Computed values

| Crystal | Space group | experiment | Functional | Result |
|---|---|---|---|---|
| TcCCl₇ | P1̄ | - | r2SCAN+rVV10 | density 2.79 g/cm³; energy above competing phases 8 meV/atom; cohesive energy 3.32 eV/atom |
| GeS₃ | C222₁ | GeS3 (amorphous): density 2.5 g/cm³ | r2SCAN+rVV10 | density 2.91 g/cm³; energy above competing phases 28 meV/atom; cohesive energy 3.59 eV/atom |
| GaBi₃Te₆ | P31m | - | r2SCAN+rVV10 | density 7.05 g/cm³; energy above competing phases 42 meV/atom; cohesive energy 2.82 eV/atom |
| Au₂Mn₂Te | P4/nmm | - | r2SCAN+rVV10 | density 9.68 g/cm³; energy above competing phases 36 meV/atom; cohesive energy 3.78 eV/atom; states at Fermi level 0.19 per eV per atom |
| Ga₅ScAs | Cm | - | DFT-r2SCAN | density 5.61 g/cm³; energy above competing phases 60 meV/atom; cohesive energy 3.41 eV/atom; states at Fermi level 0.24 per eV per atom |
| AuPd₆Fe | P4/mmm | - | DFT-r2SCAN | density 12.35 g/cm³; states at Fermi level 0.73 per eV per atom |
| Zn₄SiN₄ | Pc | - | DFT-r2SCAN | density 5.53 g/cm³; energy above competing phases 30 meV/atom; cohesive energy 3.72 eV/atom |
| TiV2O4 | P2/m | - | r2SCAN+U | density 4.72 g/cm³; energy above competing phases 87 meV/atom |
| Be₃Mn | P4/mmm | - | DFT-r2SCAN | density 3.93 g/cm³; energy above competing phases 72 meV/atom; cohesive energy 3.77 eV/atom; states at Fermi level 0.32 per eV per atom |
| TiCu₃Cs₂F₁₂ | R3̄m | - | r2SCAN+U | density 4.22 g/cm³; energy above competing phases -1 meV/atom |
| Mn₂CrNb₃Si₃ | Amm2 | - | DFT-r2SCAN | density 6.70 g/cm³; energy above competing phases 22 meV/atom; cohesive energy 5.35 eV/atom; states at Fermi level 0.58 per eV per atom |
| GaRh₂Ru₂CoFe₆ | P2/m | - | DFT-r2SCAN | density 9.37 g/cm³; cohesive energy 5.10 eV/atom; states at Fermi level 0.408 per eV per atom |
| MoZr₂GaN₅ | P1 | - | DFT-r2SCAN | density 6.29 g/cm³; energy above competing phases 57 meV/atom; cohesive energy 6.04 eV/atom |
| Pb₃NiZr₅ | P6₃/mcm | - | DFT-r2SCAN | density 9.64 g/cm³; energy above competing phases -8 meV/atom; cohesive energy 5.02 eV/atom; states at Fermi level 0.82 per eV per atom |
| La2VTe4 | C2/m | - | r2SCAN+rVV10 | density 6.57 g/cm³; energy above competing phases 34 meV/atom; cohesive energy 4.84 eV/atom; states at Fermi level 0.12 per eV per atom |
| ZrYO₂N | Ibca | - | DFT-r2SCAN | density 5.37 g/cm³; energy above competing phases 79 meV/atom; cohesive energy 7.14 eV/atom |
| Ni2SiO5 | C2/m | - | r2SCAN+U | density 4.42 g/cm³; energy above competing phases 67 meV/atom |
| Al₈Fe₄Y | I4/mmm | - | DFT-r2SCAN | density 4.62 g/cm³; energy above competing phases -28 meV/atom; cohesive energy 4.34 eV/atom; states at Fermi level 0.48 per eV per atom |
| Ta₄Si | P2₁/m | - | DFT-r2SCAN | density 14.66 g/cm³; energy above competing phases 13 meV/atom; cohesive energy 7.67 eV/atom; states at Fermi level 0.55 per eV per atom |
| RuRh2PtAl4 | P4/mmm | - | DFT-r2SCAN | density 9.45 g/cm³; cohesive energy 5.73 eV/atom; states at Fermi level 0.238 per eV per atom |
| Ni₉Ca₂O₁₃ | Cm | - | DFT-r2SCAN | density 5.88 g/cm³; energy above competing phases 46 meV/atom; cohesive energy 4.91 eV/atom; states at Fermi level 0.22 per eV per atom |
| NbAl₃O₆ | P2₁/m | - | DFT-r2SCAN | density 4.37 g/cm³; energy above competing phases 58 meV/atom; cohesive energy 6.50 eV/atom |
| YZrIrO6 | I4mm | - | DFT-r2SCAN | density 7.87 g/cm³; energy above competing phases 173 meV/atom; cohesive energy 6.27 eV/atom |
| NiO₂ | Pa3̄ | - | r2SCAN+U | density 5.53 g/cm³ |